scalar-relativistic r2SCAN run on neutral Y atom interacting with a neutral Rh atom in vacuum, lowest electronic state found, unrestricted calculation finished: expectation value of S² at a separation of 0.3 Å = 2.01, expectation value of S² at a separation of 0.35 Å = 0.23, expectation value of S² at a separation of 0.4 Å = 2.34, expectation value of S² at a separation of 0.45 Å = 2.01, expectation value of S² at a separation of 0.5 Å = 2.01, expectation value of S² at a separation of 0.6 Å = 2.01